PdCu2Sn in P-6m2 by rSCAN (remark: doubtful: it includes the strain energy of another functional's geometry) -> formation energy 0.10 eV/atom
NdFe9Si4 in I4/mcm by GGA-PBE -> formation energy -0.39 eV/atom
AgCuV2O6 in Cmcm by PBE+U -> formation energy -1.59 eV/atom
BaIn4Ga3 in P4/mmm by GGA-PBE -> formation energy -0.23 eV/atom
Al3B3N5P in Cm by PET-MAD-S 1.6 (machine-learned potential) -> formation energy -0.85 eV/atom
AlGaNAs in P3m1 by r2SCAN meta-GGA (remark: doubtful: it includes the strain energy of another functional's geometry) -> formation energy -0.42 eV/atom
Pb3HfZr2O9 in Cmmm by GGA-PBE -> formation energy -2.47 eV/atom
V2Ni3C6 in Cmmm by GGA-PBE -> formation energy 0.72 eV/atom
Sn5C3Ge2 in P3m1 by GGA-PBE -> formation energy 0.64 eV/atom
Ag2PdCoF7 in Imma by PBE+U -> formation energy -1.69 eV/atom
Li2ScTaRh4 in R-3m by GGA-PBEsol (remark: doubtful: it includes the strain energy of another functional's geometry) -> formation energy -0.54 eV/atom
LaTiNSe2 in I2_12_12_1 by r2SCAN meta-GGA (remark: doubtful: it includes the strain energy of another functional's geometry) -> formation energy -1.63 eV/atom
TiNbGe2Si2 in F222 by GGA-PBEsol -> formation energy -0.56 eV/atom
W3MoS7Se in P3m1 by DFT-LDA (remark: doubtful: it includes the strain energy of another functional's geometry) -> formation energy -1.00 eV/atom
TiTaNbN3 in P3m1 by GGA-PBE (remark: doubtful: it includes the strain energy of another functional's geometry) -> formation energy -1.16 eV/atom
MgCdS2 in P4/mmm by GGA-PBEsol -> formation energy -1.01 eV/atom
DySm2Co2P2 in Pbcm by GGA-PBE -> formation energy -0.84 eV/atom
LaYAl2O6 in P-3m1 by r2SCAN meta-GGA (remark: doubtful: it includes the strain energy of another functional's geometry) -> formation energy -3.47 eV/atom
CdSnO3 in Cm by GGA-PBEsol -> formation energy -1.41 eV/atom
Ag3Pd3Sb2 in I-4m2 by AM05 (remark: doubtful: it includes the strain energy of another functional's geometry) -> formation energy -0.20 eV/atom
PtCu2Ga2 in R3m by GGA-PBE -> formation energy -0.12 eV/atom
GeSiP2 in P3m1 by rVV10 -> formation energy -0.06 eV/atom
TbFeGe in P-6m2 by GGA-PBE -> formation energy -0.42 eV/atom
ThCoZn4 in Cmcm by PET-OMat-S (machine-learned potential) -> formation energy -0.19 eV/atom
TaWS4 in P-6m2 by GGA-PBE (remark: doubtful: it includes the strain energy of another functional's geometry) -> formation energy -0.97 eV/atom
HfZr2TiSe8 in Amm2 by GGA-PBEsol -> formation energy -1.15 eV/atom
ScBN2 in P3m1 by r2SCAN meta-GGA (remark: doubtful: it includes the strain energy of another functional's geometry) -> formation energy -0.82 eV/atom
PdPt3Ni4Si8 in Pm by r2SCAN meta-GGA (remark: doubtful: it includes the strain energy of another functional's geometry) -> formation energy -0.55 eV/atom
Cu6GaSi in Pmm2 by GGA-PBEsol -> formation energy -0.12 eV/atom
Zn2SSe in P3m1 by r2SCAN meta-GGA -> formation energy -0.90 eV/atom
SnSiO4 in R-3m by r2SCAN meta-GGA -> formation energy -2.18 eV/atom
B4P2AsSb in Pmm2 by MACE-MPA-0 (machine-learned potential) -> formation energy -0.03 eV/atom